Calculations on a (010)-oriented surface of In₂Au₃Sb (space group #12) (thickness t = 7.9 Å) with GGA-PBEsol yield an average nearest-neighbour interatomic distance of 2.841 Å, a geometric slab thickness excluding atomic radii of 5.858 Å and a shortest nearest-neighbor distance of 2.749 Å.

Calculations on Ba2MnO3 (space group C2/c) with GGA-PBE (remark: not the ground state) yield a lattice parameter along the a axis of 5.948 Å, a b-axis length of 11.57 Å, a lattice parameter c of 12.70 Å and an interaxial angle β in the conventional cell of 93.21 deg.

With HSE06 hybrid DFT, we obtain for GaNaTe₂ (space group #122) a calculated band gap of 2.25 eV.

Calculations on a (111) film of LiZn (about 11 Å thick, with Cd for the outermost Li) with GGA-PBE yield a work function φ of 3.94 eV.

Calculations on a (112̄0)-oriented surface of ordered Ga₀.₄Al₀.₆As (space group #8) (thickness t = 6.0 Å) with SCAN yield an electron affinity of 4.92 eV.

Calculations on a freestanding sheet of VTiP₂Te₆ (space group #5) (thickness 1 layer) with MACE-MPA-0 (machine-learned potential) (remark: doubtful: it includes the strain energy of another functional's geometry) yield an E_form of -0.24 eV/atom.

Experiment gives HfN (Fm-3m) a work function of 3.7 eV. With rVV10, we obtain for the (110) surface of rock-salt HfN (space group Fm-3m) (11.3 Å film) a work function φ of 4.08 eV.

With r2SCAN meta-GGA, we obtain for a neutral germanium-on-silicon antisite (site 4 of 4) in ordered PtGe₀.₅Si₀.₅ (space group #6) (32-site supercell) a D(E) averaged from about 0.4 eV below to about 0.4 eV above E_F of 0.246 states/eV per atom.

With GGA-PBEsol, we obtain for a (112̄0)-oriented surface of NbZrN₂ (space group #187) (thickness t = 9.1 Å) a surface energy σ of 2.69 J/m^2.

Calculations on a neutral aluminum vacancy (site 2 of 2) in Al₂InScO₆ (space group #146) (40-site supercell) with HSEsol yield a calculated largest spacing between adjacent energy levels near the Fermi level of 3.614 eV, a calculated HOMO-LUMO energy gap ΔE_HL of 0.771 eV, a net magnetic moment of the simulation cell (spin only) of 3 Bohr magnetons and a largest atomic spin magnetic moment of 0.547 Bohr magnetons.

With GGA-PBEsol, we obtain for In substituting for Ti in ThTi2O6 (space group C2/c) (12.5% In) a calculated largest spacing between adjacent energy levels near the Fermi level of 3.183 eV and a calculated HOMO-LUMO energy gap ΔE_HL of 0.000 eV.

Calculations on NbAs (space group I41md) with PET-MAD-S 1.6 (machine-learned potential) yield an E_form of -0.79 eV/atom.

Calculations on ordered In₀.₄Ga₀.₆N (space group #5) with GGA-PBEsol yield a lattice parameter along the a axis of 10.41 Å, a b-axis length of 4.699 Å and a lattice parameter c of 7.375 Å.

With GGA-PBEsol, we obtain for MoHfN₂ (space group #187) a mean atomic volume of 12.3 Å³ per atom.

Calculations on substitutional bismuth on the sulfur site in a sheet of gallium monosulfide (GaS) (1 out of 18) with GGA-PBEsol (remark: doubtful) yield a work function φ of 5.48 eV.

Calculations on a freestanding sheet of alpha-hafnium nitride bromide (layer count 2) with rVV10 yield an electron affinity of 3.99 eV.

With DFT-LDA, we obtain for a neutral selenium vacancy in calcium selenate (CaSeO₄) (space group #88) (24-site supercell) a calculated largest spacing between adjacent energy levels near the Fermi level of 1.453 eV and a calculated HOMO-LUMO energy gap ΔE_HL of 0.000 eV.

Experiment gives ZnAg (phase not stated) a band gap of 0 eV (metallic, no gap). With GGA-PBEsol, we obtain for ZnAg (space group C2/m) a calculated band gap of 0.00 eV.

Calculations on substitutional nitrogen on the oxygen site (site 1 of 2) in dipotassium peroxide (KO) (space group #189) (1 out of 18) with GGA-PBE yield a net magnetic moment of the simulation cell (spin only) of 1 Bohr magnetons.

With GGA-PBE, we obtain for a thin (100)-oriented layer of aluminium antimonide (AlSb) (with a thickness of about 14 Å) a work function φ of 4.07 eV.

Calculations on substitutional zirconium on the niobium site in A15 triniobium aluminide (space group #223) (1 out of 24) with GGA-PBEsol yield a lattice parameter along the a axis of 5.155 Å, an average nearest-neighbor distance at the 14-coordinate dopant site of 3.029 Å and a ΔV_atom/V_atom of 0.891 %.

Calculations on Al4GeO8 (space group C2/m) with MACE-MPA-0 (machine-learned potential) yield a mean atomic volume of 10.2 Å³ per atom.

With MACE-MPA-0+D3(BJ) (machine-learned potential), we obtain for a neutral lanthanum vacancy in CeLaO₃ (space group #156) (supercell size: 30 atoms, reference: pure elements) a defect formation energy of 3.79 eV.

Calculations on a (111)-oriented surface of L12 Fe₃Al (thickness t = 10.4 Å) with DFT-LDA (remark: doubtful: it includes the strain energy of another functional's geometry) yield a surface energy σ of 2.51 J/m^2.

With PBE+D3(BJ), we obtain for a freestanding sheet of Zn₂PBr (space group #156) (thickness 1 layer) (remark: doubtful) an ionisation energy of 4.23 eV.

Calculations on the (110) surface of Pb4CdTe5 (space group I4/m) (21.2 Å film) with r2SCAN meta-GGA yield an average nearest-neighbour interatomic distance of 3.042 Å, a geometric slab thickness excluding atomic radii of 19.57 Å and a shortest nearest-neighbor distance of 2.843 Å.

Calculations on AlGaAsSb (space group #8) with PET-OMat-S (machine-learned potential) (remark: without LO-TO splitting) yield a maximum zone-center phonon frequency (no LO-TO splitting) of 332 cm-1.

With PBE+D3, we obtain for the (110) surface of GeSiO4 (space group C2221) (10.2 Å film) (remark: doubtful: it includes the strain energy of another functional's geometry) a surface energy σ of 1.02 J/m^2.

Calculations on CoRuSi₂ (space group #4) with SevenNet-l3i5 (machine-learned potential) (remark: without LO-TO splitting) yield a maximum zone-center phonon frequency (no LO-TO splitting) of 398 cm-1.

Calculations on a neutral In vacancy in Sc3In2N5 (space group C2/m) (30-atom cell, from the pure elements) with GGA-PBEsol yield a defect formation energy of 4.70 eV.

With GGA-PBEsol, we obtain for SrZrNi4P4 (space group C2/m) a D(E) averaged from about 0.4 eV below to about 0.4 eV above E_F of 0.363 states/eV per atom.

With GGA-PBEsol, we obtain for a neutral barium vacancy in Cd₂BaP₂ (space group #164) (supercell size: 30 atoms, reference: pure elements) (remark: doubtful: it includes the strain energy of another functional's geometry) a defect formation energy of 4.66 eV.